Calculated properties

- clean GaN(0001) with N adatoms, strained by −3.0% in its plane, reaction 2 N (adatoms) → N2(g) (desorption of a group V dimer) at two adatoms in neighbouring hollows (bare N and bare N), not counting the cost of moving one adatom there from the 2×2 pattern, 0.99 nm² cell: r²SCAN+rVV10 (remark: its electronic state is in doubt) zero-point-energy correction to E_a (intermediate as reference) -0.06 eV